DFT results

[mBEEF] Y3Zn2Ga, slab model of the (110) surface, about 8 Å thick, with Sn for the outermost Ga: density of states within about 0.2 eV of the Fermi energy = 0.753 states/eV per atom
[HSE] Rh3NiGa2 (P4/mmm), (110) slab, 4.2 Å film (remark: doubtful): density of states within about 0.2 eV of the Fermi energy = 0.318 states/eV per atom
[GAM] Ni2AuCuSn4 (P-3m1), (10-10) slab, 7.0 Å film: density of states within about 0.2 eV of the Fermi energy = 0.615 states/eV per atom
[TM] Sc2ZrN3, (001) film, about 10 Å thick ({110} on the underlying cubic axes), with In for the outermost Sc: density of states within about 0.2 eV of the Fermi energy = 0.229 states/eV per atom
[DFT-LDA] TaWMo2, slab model of the (010) surface, about 9 Å thick (on the ordered crystal's own axes), with Nb for the outermost Mo: density of states within about 0.2 eV of the Fermi energy = 0.741 states/eV per atom
[r²SCAN+SOC] Sr2Ca4La (P3m1), (11-20) surface, 9.7 Å film: density of states within about 0.2 eV of the Fermi energy = 1.413 states/eV per atom
[HSE] Pd8Cu, slab model of the (110) surface, about 12 Å thick ({100} on the underlying cubic axes), with Ni for the outermost Pd: density of states within about 0.2 eV of the Fermi energy = 0.424 states/eV per atom, spin polarization ratio near the Fermi energy = -45.75 %, maximum local spin moment = 1.077 μB
[HSE03] Pd3Te (I-4), (110) surface, 14.4 Å film: density of states within about 0.2 eV of the Fermi energy = 0.306 states/eV per atom
[HSE] Y3PdCu2 (P4/mmm), (110) slab, 7.3 Å film: density of states within about 0.2 eV of the Fermi energy = 0.678 states/eV per atom
[DFT-LDA] Ta2S (P4/nmm): density of states within about 0.2 eV of the Fermi energy = 0.565 states/eV per atom
[TM] FeCo5 (P4/mmm), (110) slab, 6.9 Å film: density of states within about 0.2 eV of the Fermi energy = 0.916 states/eV per atom, spin polarization ratio near the Fermi energy = -65.18 %, maximum local spin moment = 2.917 μB
[r²SCAN] Ti4NbGe3 (I4/mcm), (101) slab, 6.8 Å film: density of states within about 0.2 eV of the Fermi energy = 0.940 states/eV per atom
[GGA-PBEsol] Sr6MgAg (I4/mmm): density of states within about 0.2 eV of the Fermi energy = 1.009 states/eV per atom, shear modulus (VRH average) = 10.65 GPa, E_Hill = 26.36 GPa, second-order elastic constant C11 = 26.95 GPa, second-order elastic constant C12 = 11.35 GPa, second-order elastic constant C13 = 12.36 GPa
[mTASK] Mg3Sc4Cu (P4/mmm), (110) surface, 11.5 Å film: density of states within about 0.2 eV of the Fermi energy = 0.849 states/eV per atom
[DFT-LDA] MnSi2, (001) film, about 15 Å thick, with Sn for the outermost Si: density of states within about 0.2 eV of the Fermi energy = 0.577 states/eV per atom, spin polarization ratio near the Fermi energy = 45.92 %, maximum local spin moment = 0.559 μB
[DFT-LDA] Ge2Si2C (Cm): density of states within about 0.2 eV of the Fermi energy = 0.053 states/eV per atom
[PBEsol+SOC] MgSc4Ag, slab model of the (101) surface, about 13 Å thick: density of states within about 0.2 eV of the Fermi energy = 1.755 states/eV per atom
[PBEsol+SOC] Ra2LaOsO6 (Fm-3m) (remark: not the ground state): density of states within about 0.2 eV of the Fermi energy = 0.263 states/eV per atom, maximum local spin moment = 1.630 μB, maximum absolute local orbital moment = 0.105 μB
[HSE12] TiCu2 (P63/mmc), (10-10) surface, 4.2 Å film: density of states within about 0.2 eV of the Fermi energy = 0.353 states/eV per atom, spin polarization ratio near the Fermi energy = -12.34 %, maximum local spin moment = 1.093 μB
[GGA-PBEsol] La2Pd6P (R-3m), (0001) surface, 5.7 Å film: density of states within about 0.2 eV of the Fermi energy = 0.452 states/eV per atom
[HSE] Ag2GaAl6 (C2/m), (100) slab, 12.7 Å film: density of states within about 0.2 eV of the Fermi energy = 0.382 states/eV per atom
[GAM] FeCo2Al3 (P4/mmm), (110) slab, 6.0 Å film: density of states within about 0.2 eV of the Fermi energy = 0.832 states/eV per atom, spin polarization ratio near the Fermi energy = -36.40 %, maximum local spin moment = 2.425 μB
[GGA-PBEsol] SrRhCoAs2 (I-4m2), (100) surface, 7.8 Å film: density of states within about 0.2 eV of the Fermi energy = 0.502 states/eV per atom
[PBEsol+SOC] Eu2PBr (R-3m): density of states within about 0.2 eV of the Fermi energy = 2.245 states/eV per atom, maximum local spin moment = 6.520 μB, maximum absolute local orbital moment = 0.355 μB